crystal	symmetry	system	theory	remark	result
Pt(111)/wz-Al0.67Sc0.33N(0001)/Pt(111) heterostructure under short-circuit conditions	-	8 cation planes thick, ordered alloy with zigzag chains of the rarer cation, fcc Pt strained to fit the film, abrupt single-domain model, with Mg in place of all the outermost cations at its top interface, polarized away from the top interface	TASK on r2SCAN+rVV10 geometries	not checked against measurements	electron barrier shift ΔΦ_e at the upper interface (nonstoichiometric minus stoichiometric) 0.36 eV
otherwise Br-terminated Si(001)-(2×1)	-	reaction SiHCl3(g) → SiHCl2* + Cl* (dissociative adsorption) at the two atoms of one dimer (bare Si and bare Si), lateral cell area of 2.36 nm²	HSE06-D3(BJ)//r2SCAN+rVV10	not checked against measurements	E_ads before reaction (negative = bound) -0.78 eV; E(product) − E(separated reactants) -2.20 eV
ZrO2(-111) in the monoclinic phase, hydroxylated with 4.5 bridge-site OH per nm²	-	etch step *Zr + *OH + HCl(g) → *Zr-Cl + H2O(g) (HCl turning OH into H2O), A = 1.33 nm² per surface cell	rev-vdW-DF2//r2SCAN+rVV10	not checked against measurements; no saddle was found	effective barrier including desorption, defined as the largest rise from any state to a later state 1.12 eV
amorphous SiO2 with 4.1 OH per nm²	-	reaction O-H* + SiHCl3 → O-SiHCl2* + HCl, 1.45 nm² cell	rev-vdW-DF2//r2SCAN+rVV10	r2SCAN+rVV10 missed its lab check on barriers; one patch of a glass that a learned potential made; the reference surface relaxed to a lower form; the slab has a lower form	E_TS − E(separated reactants) 0.25 eV
hexagonal lanthanum oxide	No. 164	O-site C, most stable geometry for each charge state	HSE06	the supercell may bias an open shell's anisotropy; not checked against measurements	slope of defect formation energy vs. (001) biaxial tensile strain, charge state -1, Fermi level at VBM -54 meV/%; strain coefficient of the formation energy for uniaxial stress along [100], tension positive, charge state q = -1, E_F = VBM -9 meV/%
AlN(0001), with NH2 on three in four of the top Al atoms and NH3 on the rest	-	(cyclopentadienyl)trimethoxohafnium adsorbed, 1.00 nm² cell, gas at 10 Pa	transition-state theory on ωB97M-V//r2SCAN+rVV10	not checked against measurements; the polar slab has an unscreened field	log10 of the equilibrium fractional coverage by the intact molecule at 250 °C, ignoring reactions -9.0
bare C54-TiSi2(001) slab	-	MoO2Cl2 adsorbed on a full inhibitor layer of aniline (bound by aniline → C6H6N* + H*; 4.5 per nm²), less one molecule per cell,, slab cell with a surface area of 1.57 nm²	transition-state theory on rev-vdW-DF2//r2SCAN+rVV10	not checked against measurements; the slab has a lower form; with estimated vibrations	activation energy for molecular desorption from the Arrhenius equation at 400 °C 0.94 eV; log10 of the molecular desorption rate constant in s⁻¹ at 250 °C 10.2; log10 of the molecular desorption rate constant in s⁻¹ at 400 °C 12.2
AlCu	No. 12	Cu-site Ti, Wyckoff position 2a of Cu, monoclinic cell with β = 125°	r²SCAN	-	Ω_rel (supercell size: 240 sites) 12.6 Å³; distance from the point-defect atom to the closest copper atom 2.55 angstrom; Bader charge of the Ti defect atom 0.93 e
interstitial N2 molecule in 10:1:1 amorphous In-Ga-Zn oxide (ratio In:Ga:Zn)	-	charge 0, as an N2 molecule, with N bonded to In at 2.61 Å, In at 2.63 Å, and N bonded to Zn at 2.23 Å	r²SCAN	a learned potential made the glass	nitrogen–nitrogen bond length 1.096 angstrom; highest harmonic wavenumber of the defect with the host atoms frozen 2356 cm⁻¹; ⟨q_Bader⟩ of those N atoms -0.07 e
bare monoclinic HfO2(001)	-	ordered monolayer of the carboxylic acid C12H24O2 (R-COOH → RCOO* + H*, R = undecyl, H* on a surface anion), 2.53 molecules per nm², 2 per cell	optB88-vdW on rev-vdW-DF2 geometries	this kind of calculation missed its lab check; such changes were mostly too negative; includes a rearrangement of the surface	WF shift vs. uncoated substrate (flat-band vacuum-level step) -1.74 eV
reaction of SiH3N(CH3)2 with HCl to form SiH3Cl and HN(CH3)2 in the gas phase	-	-	ωB97M-V//ωB97X-D3(BJ)	-	Eckart tunnelling factor κ at 100 °C for the highest TS 1; Eckart tunnelling factor κ at 200 °C for the highest TS 1; Eckart tunnelling factor κ at 300 °C for the highest TS 1; Eckart tunnelling factor κ at 400 °C for the highest TS 1
ordered Hf0.5Zr0.5O2	No. 7	Hf vacancy next to an O vacancy, ordered alloy, ground-state structure in each charge state	HSE06	the supercell may bias an open shell's anisotropy; not checked against measurements	slope of defect formation energy vs. (001) biaxial tensile strain, charge state -3, Fermi level at VBM -64 meV/%; strain coefficient of the formation energy for uniaxial stress along [100], tension positive, charge state q = -3, E_F = VBM 43 meV/%
gaseous FeCp(NH2)	-	name: amido(cyclopentadienyl)iron	PBE0-D3(BJ)//ωB97X-D3(BJ)	not checked against measurements; a structure keeps a stray imaginary mode	adiabatic ionization energy 7.25 eV
the gas-phase reaction SnH2(AsH3) → SnH2 + AsH3	-	-	a collision-limit estimate on ωB97M-V//PBE0-D3(BJ)	not checked against measurements	maximum possible log10 k∞ at 200 °C, k∞ in s⁻¹ 10.8; maximum possible log10 k∞ at 300 °C, k∞ in s⁻¹ 11.7; maximum possible log10 k∞ at 400 °C, k∞ in s⁻¹ 12.3
gas-phase reaction B(OEt)3 + HF → BF(OEt)2 + EtOH	-	-	PBE0-D3(BJ)	not checked against measurements	ΔrH(298 K) -11.6 kJ/mol; entropy change of the reaction at 298 K and 1 bar 47 J/(mol K)
the gas-phase protolysis WCl5 + N2H4 → W(NH2NH)Cl4 + HCl	-	-	PBE0-D3(BJ)//ωB97X-D3(BJ)	the same calculation in ωB97M-V missed its lab check on transition metals' reaction enthalpies; strong spin-orbit coupling is left out	reaction enthalpy ΔH_r (298 K) -48.2 kJ/mol
non-crystalline InGaZnO4 formed by cooling at 270 kelvin per picosecond	-	Zn atom (bonded to 5 O; to 4 O without the defect; 3.99 Å from the defect) at interstitial H (charge -1; as H on metal; nearest metals Zn at 1.6 Å, In at 1.8 Å, Zn at 3.0 Å, Ga at 3.2 Å and In at 3.3 Å)	r²SCAN	such values missed their lab check; a learned potential made the glass; usually not the lowest form at this charge; includes a lasting rearrangement of the glass	⁶⁷Zn quadrupolar coupling constant C_Q 19.1 MHz; asymmetry parameter of the nuclear quadrupole interaction 0.36
ordinary Al–O bond in the vicinity of the interface of amorphous HfO2 on amorphous Al2O3	-	0.3 Å into the amorphous Al2O3 from interface 2, total charge 0, reaction: Al-O + H2O → Al-OH + H-O	r2SCAN + transition-state theory with a kT/h prefactor	one path at one site in one model; not checked against measurements	log10 k_f (k_f in s⁻¹, ZPE-corrected) at 125 °C 3.7; log10 k_f (k_f in s⁻¹, ZPE-corrected) at 400 °C 7.7
aluminum (Al)	No. 225	interstitial H paired with Cu substituting for Al, supercell with 108 lattice sites	RPBE on rescaled r2SCAN geometries	not checked against measurements; takes r2SCAN's k-mesh correction, which is too large for this functional; only an order of magnitude, with no vibrational entropy	equilibrium log₁₀[c_pair/(c_1 c_2)] in dilute solution at 100 °C (c_1 and c_2 for unpaired atoms, all concentrations per host atom) 1.7; equilibrium log₁₀[c_pair/(c_1 c_2)] in dilute solution at 400 °C (c_1 and c_2 for unpaired atoms, all concentrations per host atom) 1.6
cleavage of fluorine from surface-bound SiH3F, with SiH3 and F both staying adsorbed, on tetragonal WSi2(112) terminated by silicon	-	-	rev-vdW-DF2	this method missed its lab check	forward activation barrier from the adsorbed reactant 0.57 eV; energy of the activated complex relative to the reactant in the gas phase 0.29 eV
cubic gallium arsenide	-	Ga vacancy, total magnetization (μB): 2 for q = -1, 1 for q = -2	r²SCAN	the carrier changes its orbital on the way; from an extrapolated curve; such barriers missed their lab check, and real ones can be far lower	classical hole trapping barrier from configuration-coordinate potential energy curves, defect charge -2 before capture 0.38 eV
bare Ge(001)-2×1 surface	-	reaction SiH2Cl2(g) → SiHCl2* + H* (dissociative adsorption; SiHCl2 goes to the Sn atom and H to the Ge atom) at neighbouring atoms of two dimers in one row (bare Ge and bare Sn), lateral cell area of 2.56 nm²	transition-state theory on RPBE//r2SCAN+rVV10	r2SCAN+rVV10 missed its lab check on barriers	log10(rate/s⁻¹) per free site from the gas at 1 Torr, 300 °C -6.5; log10(rate/s⁻¹) per free site from the gas at 1 Torr, 400 °C -5.4; log10(rate/s⁻¹) per free site from the gas at 1 Torr, 500 °C -4.5
bare Ru(0001)	-	reaction HfCp(NMe2)3 → C11H22HfN3* + H* (by C-H scission; HfCp(NMe2)3 = (cyclopentadienyl)tris(dimethylamido)hafnium) at a full inhibitor layer of 1,2,4-triazole (bound by triazole → C2H3N3*; 3.8 per nm²), 1.57 nm² cell	optB88-vdW//r2SCAN+rVV10	not checked against measurements	E_TS − E(separated reactants) 0.21 eV; activation energy E_a referenced to the adsorbed state 1.30 eV; change in transition-state energy due to the inhibitor (inhibited − uninhibited, most favorable site on each) 2.39 eV; ΔE_r for forming the adsorbed products from the non-interacting reactants 0.09 eV
gas-phase fragmentation of the MoCl(OH)⁻ anion to Mo(OH)⁻ and atomic chlorine	-	-	ωB97M-V//ωB97X-D3(BJ)	not checked against measurements	dissociation energy D_0 4.96 eV